DFT results

Formula & Space group & System & Functional & Remark & Result & measured \\
\hline
Zr2Ta2WC5 & C2/m & - & r2SCAN+D3(BJ) & - & density of states within about 0.4 eV of the Fermi level 0.262 states/eV per atom & - \\
PdNb & P4/mmm, no. 123 & (110) slab, 7.9 Å thick & r²SCAN & - & mean distance to the nearest neighbour 2.732 Å; distance between the film's outermost nuclei 5.809 Å; shortest distance between two atoms 2.730 Å & - \\
HfZrMoO6 & P1 & - & SCAN+rVV10 & - & net moment 0.22 μB/atom & - \\
Fe$_{3}$MnSe$_{4}$F$_{4}$ & P3m1, no. 156 & - & TM & - & density of states within about 0.4 eV of the Fermi level 0.741 states/eV per atom; spin polarisation near the Fermi level -18.26 %; largest spin moment on one atom 3.711 μB & - \\
Mn3FeCo4 & Pmm2 & - & rev-vdW-DF2 & doubtful & net moment 0.19 μB/atom & - \\
AuScBa$_{2}$O$_{6}$ & Fm-3m, no. 225 & S-on-O substitution (S$_{\mathrm{O}}$), 1/24 substitution & HISS & - & calculated widest gap near the Fermi level 2.875 eV; calculated gap between filled and empty levels 2.875 eV & - \\
Pt$_{3}$TeSe$_{5}$ & Cm, no. 8 & - & rev-vdW-DF2 & - & volume 21.5 Å³/atom & - \\
RuSe$_{2}$ & Pa-3, no. 205 & neutral Se monovacancy (V$_{\mathrm{Se}}$), supercell size: 24 atoms & HSE06@PBE & - & calculated widest gap near the Fermi level 0.838 eV; calculated gap between filled and empty levels 0.838 eV & undoped RuSe2 (Pa-3): optical gap 1.0 eV (300 K, direct) \\
CuAgF$_{3}$ & Pnma, no. 62 & (100) slab, 11.1 Å thick & GGA-PBEsol & doubtful & net moment 0.08 μB/atom & - \\
In2GaAlPAs3 & Fmm2 & - & PET-OMat-S (machine-learned potential) & - & energy of mixing from In3AlPAs3 and Ga3AlPAs3 in the Pmm2 structure 6.005 meV/atom & - \\
Al$_{4}$La$_{3}$Ge$_{2}$ & C2/m, no. 12 & (010) slab, 6.5 Å thick & HSE06 & - & work function 3.95 eV & - \\
H2Pb3O3I2 & P-1 & neutral I vacancy (1-fold site), 40-atom cell, from the pure elements & LDA & doubtful: it includes the strain energy of another functional's geometry & defect formation energy 3.28 eV & - \\
Ti$_{4}$SbN$_{2}$S & P-6m2, no. 187 & neutral N monovacancy (V$_{\mathrm{N}}$), 32-atom host supercell, chemical potentials taken from the elemental phases & GGA-PBEsol & - & defect formation energy 4.21 eV & - \\
ScBaAs & P4/nmm, no. 129 & (101) slab, 7.9 Å thick & HSE06 & - & calculated band gap 0.00 eV & - \\
beta-GaS & - & Sb-on-Ga substitution (Sb$_{\mathrm{Ga}}$), 1/16 substitution & GW (G₀W₀@r2SCAN) & - & calculated widest gap near the Fermi level 1.599 eV; calculated gap between filled and empty levels 1.599 eV & undoped GaS (P63/mmc): band gap 2.4 eV (approximate) \\
Ba2Ga6SiGe & Amm2 & - & PET-OMat-S (machine-learned potential) & - & energy of formation -0.37 eV/atom & - \\